{"compound": "Zn4TiSiO8", "space_group": "F-43m", "method": "CHGNet 0.3.0 (machine-learned potential)", "mean atomic volume [Å^3/atom]": 10.6}
{"compound": "Y3Si2I", "space_group": "P-3m1", "method": "DFT (PBEsol)", "remark": "without LO-TO splitting", "ω_max(Γ) [cm^-1]": 290}
{"compound": "ordered AlSe0.5S0.5", "system": "neutral Al vacancy (VAl) (next to 1 Al and 3 Se) in a sheet, 36-atom cell, from the pure elements", "method": "PET-OMat-S+D3(BJ) (machine-learned potential)", "defect formation enthalpy ΔH_f [eV]": 1.87}
{"compound": "trigonal In3AlGa2N6", "space_group": "P31m", "method": "DFT (PBE)", "remark": "doubtful: it includes the strain energy of another functional's geometry", "heat of formation [eV per atom]": -0.25}